Calculated properties

DFT-r2SCAN predicts that Ga₆ON₅ in P3m1 has a polarization contrast in reflectance at 555 nm of 5 points.
DFT-r2SCAN gives Mg12GaP3N4 in P4/mmm a polarization contrast in reflectance at 555 nm of 6 points.
DFT-r2SCAN predicts that Cs8Po in I4/m (wavelength: 555, thickness: 200) has a polarization contrast in reflectance at 555 nm of 2 points.
DFT-r2SCAN gives Sc₂NF₂ in P3̄m1 a polarization contrast in reflectance at 555 nm of 31 points.
DFT-r2SCAN gives MgTaN₂ in R3̄m a polarization contrast in reflectance at 555 nm of 1 points.
DFT-r2SCAN predicts that Cu₄SiS₅ in I4̄ has a polarization contrast in reflectance at 555 nm of 2 points.
DFT-r2SCAN predicts that Li5Ti8O16 in R-3m has a polarization contrast in reflectance at 555 nm of 1 points.
r2SCAN+rVV10 predicts that BaBiF in P4/nmm has a polarization contrast in reflectance at 555 nm of 58 points.
DFT-r2SCAN gives rutile-type TaO₂ a polarization contrast in reflectance at 555 nm of 79 points.
r2SCAN+rVV10 predicts that Ba2Y3Te4F2 in P-3m1 has a polarization contrast in reflectance at 555 nm of 1 points.
DFT-PBEsol predicts that K₂HfTe₂Cl in P3̄m1 (wavelength: 555, thickness: 200) has a polarization contrast in reflectance at 555 nm of 18 points.
DFT-r2SCAN gives MgSc₆S₈ in Fm3̄m a polarization contrast in reflectance at 555 nm of 0 points.